Computed values

AuSbSe2 in R-3m | TPSS (remark: doubtful: the gap is so narrow that the bands may be crossed or inverted) | theoretical E$_g$ 0.14 eV
TeS in P1, triclinic, -3% biaxial strain in the (001) plane | DFT (PBEsol) | average volume per atom 25.1 Å³/atom
CdZn$_3$Se$_2$Te$_2$ in R3m, rhombohedral, +2.25% uniaxial strain along [11-20] | WC | theoretical E$_g$ 0.00 eV
Cs$_2$KMoBrF$_5$ in I4mm, tetragonal | hybrid DFT (HSE06) | formation enthalpy -2.58 eV per atom
FeB-type TiSi in Pnma | DFT (r2SCAN) | average volume per atom 14.7 Å³/atom
Na$_3$TlI$_4$ in Cmmm, orthorhombic | MGGAC | electron band mass 0.55 m_e
In4NPAs2 in R3m | GFN1-xTB (tight binding) (remark: without LO-TO splitting) | top zone-centre optical mode 440 cm⁻¹
InGa5Sb6 in P31m | AM05 | average volume per atom 29.7 Å³/atom
ReGa in P2$_1$3, cubic | r²SCAN+SOC | formation enthalpy 0.16 eV per atom
CaSc$_2$Pd$_3$ in P4/mmm, tetragonal | hybrid DFT (HSE06) | theoretical E$_g$ 0.00 eV
Sc3RuGaAl2Ge2 in Amm2 | hybrid DFT (HSE06) | theoretical E$_g$ 0.00 eV
MgHg$_3$S$_2$Te$_2$ in R3m, rhombohedral | DFT (PBEsol) | G$_{Hill}$ 12.75 GPa | aggregate Young's modulus Y (VRH) 35.03 GPa | C$_{11}$ 67.73 GPa | C$_{12}$ 36.47 GPa | C$_{13}$ 32.49 GPa | C$_{33}$ 76.51 GPa
Ge2SSe3 in Cm | rVV10 | average volume per atom 28.6 Å³/atom
BaHfAs$_2$O$_8$ in C2/m, monoclinic | r²SCAN+D3(BJ) (remark: doubtful) | orientationally averaged effective hole mass (harmonic average) 3.655 m_e
Sr2Mg2PdPtSi4 in C222 | DFT (PBEsol) | theoretical E$_g$ 0.00 eV
InAl$_3$P$_3$As in Pm, monoclinic | hybrid DFT (HSE06) | theoretical lowest direct bandgap 2.361 eV
Ag$_4$CuAu$_3$Sb$_4$ in I$\bar{4}$2m, tetragonal | TPSS (remark: doubtful: it includes the strain energy of another functional's geometry) | formation enthalpy 0.04 eV per atom
Cd$_2$Hg$_2$SSe$_2$Te in C2, monoclinic | hybrid DFT (HSE06) | orientationally averaged effective hole mass (harmonic average) 0.161 m_e | Cd$_4$SSe$_2$Te–Hg$_4$SSe$_2$Te mixing energy (I$\bar{4}$2m endmembers as reference) 1.188 meV atom⁻¹
Hf$_2$S$_3$Se in Pm, monoclinic, -2.25% biaxial strain in the (100) plane | DFT-LDA (remark: doubtful: the gap is so narrow that the bands may be crossed or inverted) | theoretical lowest direct bandgap 0.325 eV
HgBe$_3$S$_3$Se in R3m, rhombohedral | DFT (r2SCAN) | unit-cell edge length a 3.642 Å | c-axis lattice parameter 36.80 Å | volumetric mass density 4.747 g/cc | average nearest-neighbor distance 2.147 Å | min. S–1NN distance 2.059 Å | d$_{max}$ from S to its first coordination shell 2.210 Å
HgCd2S2Se in Imm2 | DFT-LDA (remark: without LO-TO splitting) | top zone-centre optical mode 282 cm⁻¹
In$_3$PTe$_2$ in I4/mmm, tetragonal | hybrid DFT (HSE06) | formation enthalpy -0.22 eV per atom
TiPtZn in Cmcm, orthorhombic | DFT (PBEsol) (remark: without LO-TO splitting) | top zone-centre optical mode 265 cm⁻¹
InGaAl₂N₄ in R3m | DFT-LDA | average volume per atom 11.6 Å³/atom